r²SCAN gives a copper dopant on a zirconium site in AlB2-type B2Zr (Cu doping level: 12.5%) a unit-cell parameter a of 3.146 Å, a unit cell dimension c of 3.562 Å, an average nearest-neighbor distance at the 12-coordinate dopant site of 2.568 Å and a relative variation of the volume per atom of -1.011 %.
r2SCAN+rVV10 predicts that a neutral S vacancy (next to 2 Mo and 1 Ta) in ZrTa2MoS8 (space group Pmm2) (24-atom cell) has a mean outward NN displacement Δr around the defect of 0.114 Å and a largest displacement of a host atom of 0.459 Å.
r²SCAN gives the (001) facet of ullmannite-type IrSSb (9.0-Å-thick slab) a calculated direct band gap of 0.610 eV.
PBEsol predicts that C5HfTi4 (space group C2/m) has an average volume per atom of 10.4 Å3/atom.
BEEF-vdW predicts that a neutral Ti vacancy in Ti6Ni7Al16 (space group Fm-3m) (29-atom cell) has a D(E) averaged from about 0.4 eV below to about 0.4 eV above EF of 0.503 states/eV per atom.
HSE12s predicts that MgO5Si2 (space group Cmcm) has an electron effective mass of 0.46 m₀.
HSE06 predicts that neutral antisite strontium on the calcium sublattice in CaN4Sr2W (space group Pmn2_1) (simulation box of 32 atoms) has a mean outward NN displacement Δr around the defect of 0.111 Å and a largest displacement of a host atom of 0.149 Å.
HSE06 gives a neutral Nb vacancy in a sheet of MnNb2S6 (27-atom cell) (remark: not the ground state; doubtful: this k-mesh is coarse for a metal) an electron work function of 5.78 eV.